Simulation summary

With hybrid DFT (HSE06), we obtain for N on O's site in rutile SnO2 [P42/mnm] (remark: not checked against measurements) a full width at half maximum of the emission band at room temperature for hole capture at charge -1 of 0.64 eV.
Calculations on a defect pair of an aluminum-for-silicon substitution and the fluorine interstitial in low quartz (SiO₂) (charge -1, spin 1/2, about C1 symmetry, nucleus: O with 1 Si at 1.70 Å and 1 Al at 1.83 Å, with the most spin) with DD-PBE0 on HSE06 geometries yield an a_iso(¹⁷O) of -55.5 MHz, an anisotropic part b of the ¹⁷O hyperfine interaction (A∥ = a_iso + 2b) of -126 MHz, a ¹⁷O quadrupolar coupling constant CQ of -12.3 MHz and a spin density integrated over the atom's Voronoi cell of 0.787 electrons.
With DFT (r2SCAN), we obtain for a Ga atom (neighbours O at 1.84, 1.86 and 1.91 Å; H at 1.61 Å; nearest metal Ga at 2.86 Å; 1.55 Å from the defect) at an O vacancy holding one H (charge 0; as H on metal; the missing O was bonded to 2 Ga and 1 Zn; nearest metals Ga at 1.6 Å, Ga at 2.0 Å, Zn at 2.2 Å, Ga at 3.3 Å and Ga at 3.5 Å) in amorphous Ga-Zn oxide (Ga:Zn = 1:1) (remark: not checked against measurements; a learned potential made the glass; it may ionize in a larger cell; this method's Ga and In couplings were 30 to 70% too small in two measured radicals; the isotropic part lacks core polarization; this form is never the stable one in HSE06) an a_iso for ⁶⁹Ga of -106 MHz, a principal value of A(⁶⁹Ga) with the smallest magnitude of -92.0 MHz, a ⁶⁹Ga HFC tensor principal value of intermediate magnitude of -110 MHz and a principal ⁶⁹Ga HFCC (largest in magnitude) of -115 MHz.
Calculations on loss of neutral OH on electron ionization of gas-phase C(OH) to leave C⁺ and 2 free electrons with ωB97M-V//ωB97X-D3(BJ) (remark: not checked against measurements) yield a thermochemical onset at 0 K of 16.89 eV.
With ωB97M-V//ωB97X-D3(BJ), we obtain for gaseous Co(acac)3 (name: tris(acetylacetonato)cobalt) (remark: not checked against measurements) an ionisation energy (vertical) of 7.94 eV, an adiabatic ionization energy (AIE) of 7.51 eV, a vertical electron affinity of 0.48 eV, an adiabatic EA of 2.20 eV and a vertical detachment energy of the anion of 3.64 eV.
Calculations on gaseous W(CF3)F5 (name: pentafluoro(trifluoromethyl)tungsten) with ωB97X-D3(BJ) yield a d(W–C) of 2.210 Å, a distance between the central W atom and a coordinating F atom of 1.840 Å, a narrowest C–W–F angle of 75 deg, a largest ∠C–W–F of 132 deg, a smallest F–W–F bond angle of 80 deg and a maximum F-W-F angle of 141 deg.
With DFT (r2SCAN), we obtain for Li/Zr co-substituted wurtzite GaN with cation-site fractions of 4.17% Li and 8.33% Zr (no applied stress, one SQS realization with cell contents Ga₄₂Zr₄Li₂N₄₈) (remark: not checked against measurements) an a lattice parameter of 3.223 Å and a lattice constant c of 5.208 Å.
Calculations on a nickel-for-carbon substitution in TiC [Fm-3m, No. 225] with optB86b-vdW on r2SCAN geometries (remark: not checked against measurements) yield a defect formation energy of dissolved Ni, carbon chemical potential from diamond, Ni from its bulk of 3.42 eV.
With DFT (r2SCAN), we obtain for Ga on Al's site next to a vacancy of N in wurtzite AlN [P63mc] (in its lowest form at each charge) (remark: not checked against measurements) a ΔV_rel (q = -1, EF = EV) of 2.2 Å³, a trace of the relaxation volume tensor for q = -1, EF at the CBM of -4.6 Å³, a gradient of formation energy against tensile biaxial strain, (001) plane, charge -1, p-type limit (EF at VBM) of -28 meV/%, a dE_f/dε for uniaxial stress ∥ [100] (ε > 0 in tension, q = -1, EF = E_VBM, min. over orientations) of -24 meV/% and a max. dE_f/dε over orientations (uniaxial stress ∥ [100], tensile ε > 0, q = -1, EF = E_VBM) of 18 meV/%.
With rev-vdW-DF2, we obtain for a stack of α-In2Se3-type In2S3 (fourfold side down), α-In2Se3-type In2S3 (fourfold side down) and α-In2Se3-type In2S3 (fourfold side up) (bottom to top) in AbBcA BcCaB CbAaC stacking (sites lettered from the bottom, anions in capitals) (remark: not checked against measurements; rough, as the gap is nearly or fully closed) a ⟨φ⟩_2 − ⟨φ⟩_1 (layer averages of the electrostatic potential at the atoms, numbered from the lowest layer) of -1126.1 mV and a ⟨φ⟩_3 − ⟨φ⟩_2 (layer averages of the electrostatic potential at the atoms, numbered from the lowest layer) of 96.3 mV.
Calculations on a struck Si lattice atom in SiC [P6₃mc, No. 186] (4H polytype, PKA on one of the inequivalent sites with 4 C nearest neighbors, 192-atom supercell at 0 K, recoil away from a bonded neighbor about 3° off that bond axis, 69° from the closest bond direction, 69° from the c axis, impact parameter 1.6 Å with the C atom 3.2 Å ahead, single trajectory at a PKA energy of 24.8 eV) with DFT (r2SCAN) (remark: not checked against measurements) yield a max. PE over trajectory frames (perfect lattice taken as zero) of 21.68 eV.
With PBEsol on rescaled r2SCAN geometries, we obtain for the substitutional-interstitial Ti-B pair (Ti on the Al site) in Al [Fm-3m, No. 225] (108-atom host supercell) (remark: not checked against measurements; takes r2SCAN's k-mesh correction, which is too large for this functional; the interaction reaches far, so further shells and periodic images may matter; only an order of magnitude, with no vibrational entropy) a log₁₀ Keq for the pairing reaction X + Y ⇌ XY at 100 °C (dilute limit, concentrations normalized per host atom) of 4.2 and a log₁₀ Keq for the pairing reaction X + Y ⇌ XY at 400 °C (dilute limit, concentrations normalized per host atom) of 2.7.
Calculations on polar orthorhombic (Pca21) ZrO2 with Zn on 3.12% of the cation sites and compensating vacancies on 1.56% of the O sites ((001) film at -2% biaxial strain, one quasi-random Zr31ZnO63 cell, single domain, axis 1 the long one and 3 along the polarization as counted from fluorite) with DFT (PBEsol) (remark: not checked against measurements) yield a piezoelectric coefficient e31 of -0.82 C m⁻², a piezoelectric coefficient e32 of -2.13 C m⁻², a piezoelectric coefficient e15 of -0.06 C m⁻² and a piezoelectric coefficient e24 of 0.85 C m⁻².
Calculations on a Zn atom (bonded to 2 C, and to O and Al of the surface) of intact adsorbed ZnEt2 on clean α-Al₂O₃(0001) (surface coverage 0.73 nm⁻²) with PBEsol ΔSCF on r2SCAN+rVV10 geometries (remark: its lab check passed, but had no case like this; its calibration, in a metal, may not carry over; at best metastable, as a reacted form is lower) yield a binding energy Eb of the zinc 2p3/2 level with respect to the vacuum level of the surface without adsorbates (calibrated to one measured line) of 1027.60 eV.
With HSE06-D3(BJ)//r2SCAN+rVV10, we obtain for the reaction GaMe3 → GaMe2* + Me* (GaMe3 = trimethylgallium) on amorphous HfO2 with 6.7 OH per nm² (1.19 nm² cell) (remark: not checked against measurements; one patch of a glass that a learned potential made) a reaction energy from the separated reactants to the adsorbed products of -0.90 eV.
With PBEsol + Boltzmann transport with a constant relaxation time, we obtain for Ni₂La₃B₂N₃ [I4/mmm, No. 139] (relaxed using the r2SCAN functional) (remark: the same calculation in r2SCAN missed its lab check on Hall coefficients for a constant mean free path; so anisotropic that a polycrystal's value can lie far from the mean) an ordinary Hall effect (OHE) coefficient in a weak a-axis magnetic field at 295 K (negative for electrons) of -4.99 ×10⁻¹⁰ m³/C, an initial slope dρ_H/dB of the ordinary Hall resistivity at 295 K for B ∥ c (negative if electron-like) of -1.76 ×10⁻¹⁰ m³/C and a directional mean of the ordinary Hall coefficient for ωcτ ≪ 1 at 295 K (RH < 0 for electrons) of -3.91 ×10⁻¹⁰ m³/C.
With r2SCAN ΔSCF, we obtain for a defect pair of a boron-for-silicon substitution and an oxygen-for-nitrogen substitution in β-Si₃N₄ (charge 0, on the N site with 3 Si at 1.73 Å, atom: O with 2 Si at 1.65 Å, part of the defect) (remark: such values missed their lab check) a ΔEB(O 1s) relative to O_N (q = +1) of -2.38 eV, an initial-state contribution to the O 1s core-level shift relative to substitutional O on the N site in charge state +1 of -2.66 eV and a final-state contribution to the O 1s core-level shift relative to O on the N site in charge state +1 of 0.28 eV.
Calculations on the band of the Ge-H stretch of GeH3 bonded to Ge (one mode per cell) at the reacting site before the step GeH3* → GeH* + H2(g) (at two bonded surface atoms (Ge-GeH3 and Ge-H)) on otherwise H-passivated (110) surface of Si (supercell cross-section 1.3 nm²) with rev-vdW-DF2 yield a harmonic vibrational wavenumber ν̃ of 2088 cm-1.
With hybrid DFT (HSE06), we obtain for the hydrogen-decorated oxygen vacancy close to the a-Al₂O₃/bixbyite-In₂O₃(001) interface (located in bixbyite-type In₂O₃ at a distance of 7.3 Å from interface 1) (remark: one site in one model; shallow levels aren't counted; the passivant doesn't stay bonded at the defect; its depth differs with its charge) a most stable charge state for EF at the bixbyite In₂O₃ VBM of 3 e and a lowest-energy charge state when the Fermi level lies at the conduction band edge of bixbyite In₂O₃ of 1 e.
Calculations on interstitial H at the metastable form of the coincidence interface of Si-terminated NiSi2(111) with O-terminated α-quartz SiO2(0001) (A = 0.88 nm² per solute, coincidence lattice of 7:4 surface meshes, azimuthal rotation 19.1°, SiO₂ strained by 2.4% and 2.4%) with RPBE (remark: the same calculation in r2SCAN missed its lab check; an idealized interface, with no sites tried inside the SiO2; the partner has distorted; the clean interface may be only metastable; the fracture surfaces are metastable; the conductor would break within itself first; the bare oxygen-rich face may have a lower form) yield a Rice-Wang change in work of separation per solute atom, solute on the NiSi₂ fracture surface (negative if embrittling) of -0.34 eV.
With RPBE, we obtain for Ge on Al's site in θ-CuAl2 [I4/mcm] (remark: not checked against measurements) a trace of the relaxation volume tensor of 1.4 Å³, a strain derivative of the formation energy under tensile biaxial strain in the (001) plane of 9 meV/% and a strain derivative of the defect formation energy under uniaxial tension along [100] of 3 meV/%.
With r2SCAN+rVV10, we obtain for the removal of one surface atom as H2O(g) on MgO(111) (hydroxylated, initial bridging OH: 13.1 nm⁻², HF adsorbed: 6.6 nm⁻²) (0.92 nm^2 surface supercell) (remark: not checked against measurements; a rebuilt layer, which a real surface needn't reach; an upper bound) a removal energy at the easiest site found, with any ligands taken from the surface of 0.75 eV.
Calculations on dissociative ionization of gaseous SbCl₂(NCO) into SbCl(NCO) + Cl⁺ + 2 e⁻ by electron impact with r2SCAN-D4//ωB97X-D3(BJ) (remark: not checked against measurements) yield a thermochemical onset at 0 K of 16.43 eV.
With PBE0-D3(BJ) on r2SCAN+rVV10 geometries, we obtain for one He atom in amorphous phase of Al₂SiO₅ (diffusion bottleneck of a single cell, in an Al4Si2O6 ring, centered 1.73 Å from the closest atom of the guest-free glass, closest contact d(He–O) = 2.11 Å) (remark: not checked against measurements; a learned potential made the glass) a permeation energy barrier ΔE_perm (top of the easiest pathway through the glass, with the free gas as zero) of 0.92 eV and an energy barrier for diffusion along the easiest path through the glass (highest point minus lowest-energy site) of 0.93 eV.